Relaxed structures from a DFT study of the gas-phase reaction RuO4 + Si(CH3)(OSiH3)3 → RuO3(OSi(OSiH3)3)(CH3); second reactant: a molecular model of a methyl, surface modeled: a low-k organosilicate

They can include metastable forms and fragments. Learned potentials proposed many of the starting structures.

A free molecule (1 C, 12 H, 7 O, 1 Ru and 4 Si atoms, singlet), relaxed in ωB97X-D3(BJ):
25
pbc="F F F"
Ru 1.156 -1.664 1.393
C -0.712 -2.493 1.868
H -0.597 -3.132 2.75
H -1.347 -1.621 2.068
H -1.025 -3.018 0.96
O 2.174 -2.798 0.822
O 1.652 0.007 1.304
O 1.238 -1.706 3.133
O 0.084 -1.24 -0.153
Si -0.532 0.22 -0.545
O -1.212 0.888 0.765
Si -0.778 1.897 1.99
H -1.947 2.751 2.309
H -0.429 1.085 3.184
H 0.373 2.744 1.597
O 0.596 1.208 -1.162
Si 2.213 1.269 -1.454
H 2.798 -0.094 -1.401
H 2.404 1.833 -2.814
H 2.872 2.147 -0.459
O -1.673 -0.021 -1.666
Si -1.794 0.356 -3.263
H -2.931 -0.412 -3.824
H -0.542 -0.013 -3.973
H -2.041 1.81 -3.431

A free molecule (1 C, 12 H, 7 O, 1 Ru and 4 Si atoms, triplet), relaxed in ωB97X-D3(BJ):
25
pbc="F F F"
Ru 1.121 -1.692 1.304
C -0.633 -2.594 1.927
H -0.417 -3.222 2.799
H -1.304 -1.762 2.179
H -1.003 -3.145 1.054
O 2.147 -2.802 0.721
O 1.588 0.055 1.326
O 1.347 -1.511 3.057
O -0.038 -1.2 -0.13
Si -0.585 0.288 -0.526
O -1.277 0.975 0.763
Si -0.856 1.934 2.033
H -2.018 2.802 2.343
H -0.557 1.081 3.211
H 0.32 2.771 1.696
O 0.606 1.232 -1.094
Si 2.201 1.189 -1.487
H 2.711 -0.203 -1.398
H 2.345 1.675 -2.882
H 2.963 2.071 -0.573
O -1.698 0.095 -1.684
Si -1.729 0.422 -3.296
H -2.843 -0.35 -3.896
H -0.444 0.018 -3.924
H -1.946 1.873 -3.522
